| crystal | space group | method | softest optical mode frequency at the Γ point (r2SCAN, negative for an unstable mode) [1/cm] | largest vibrational wavenumber at the Brillouin-zone centre (r2SCAN, LO shift omitted) [1/cm] | ω_min at cell-doubling q-points (r2SCAN, negative if imaginary) [1/cm] | r2SCAN most negative phonon frequency (0 if no imaginary modes) [1/cm] | max. phonon freq. (r2SCAN) [1/cm] | ⟨ωph⟩ (r2SCAN) [1/cm] |
|---|---|---|---|---|---|---|---|---|
| Ac8(AsO3)7(AsO4) | No. 1 | r²SCAN, harmonic | 45 | 901 | 29 | 0 | 909 | 314 |
| BeSi2O5 | No. 37 | r²SCAN, harmonic | 122 | 1198 | 73 | 0 | 1281 | 571 |